Simulation summary

formula  symmetry  system  functional  remark  ⁶⁹Ga isotropic hyperfine coupling [MHz]  axial hyperfine coupling constant b of ⁶⁹Ga (with A∥ = a + 2b) [MHz]
wurtzite GaN  P63mc  W_i center, charge +1, spin 1/2, about Cs symmetry, nucleus: Ga with 4 N at 1.93 to 1.95 Å, 4.96 Å from the atom with the most spin, mean of 2 alike  PBEsol on HSE06 geometries  the isotropic part lacks core polarization  13.1  0.98